DFT results

Compound, Space group, System, Theory, Remark, Isotropic hyperfine coupling constant of ⁶⁷Zn [MHz], Axial hyperfine parameter b(⁶⁷Zn) (where A∥ = a + 2b) [MHz]
wurtzite ZnO, P63mc, "Cu on Zn's site next to Si on Zn's site, charge +2, spin 1/2, about C1 symmetry, nucleus: Zn with 4 O at 1.96 to 2.00 Å, 3.18 Å from the atom with the most spin", HSE, the isotropic part lacks core polarization, 1.72, 0.64